Calculations on Zr3Cu3Sb4 (I-43d) with r2SCAN (remark: the magnetic order is undecided) yield a net spin moment of 0.03 μB/atom.

Calculations on LN-type ZnTiO3 with r2SCAN yield a density ρ of 5.22 g cm⁻³, a formation energy with respect to competing phases of 35 meV/atom and an E_coh per atom of 5.56 eV per atom. Experimentally, ZnTiO3 (R-3) has a density of 5.16 g/cm³.

With r2SCAN+rVV10, we obtain for Ge3Br4Cl2 (#2) a ΔHf of -0.67 eV per atom.

With r2SCAN, we obtain for 3R-LiTiS2 (R-3m) a maximum local moment m_max of 0.75 μB, a magnetization of 0.00 T, an absolute value of the spin polarization at EF of 0.0 % and an energy by which FM order is favored over the best competing order of -4 meV per magnetic atom.

Calculations on ZrTi2Ta (C2/m) with r2SCAN yield a maximum local moment m_max of 0.71 μB, a magnetization of 0.26 T, an absolute value of the spin polarization at EF of 15 % and an energy by which FM order is favored over the best competing order of 4.8 meV per magnetic atom.

Calculations on HgZnPO4 (#2) with r2SCAN yield a density ρ of 5.28 g cm⁻³, a formation energy with respect to competing phases of 16 meV/atom and an E_coh per atom of 4.18 eV per atom.

With r2SCAN, we obtain for BaGaSnH (#156) a density ρ of 5.59 g cm⁻³, a formation energy with respect to competing phases of -16 meV/atom and an E_coh per atom of 3.24 eV per atom.

Calculations on BiAsO4 (P21/c) with r2SCAN yield a net spin moment of 0.00 μB/atom.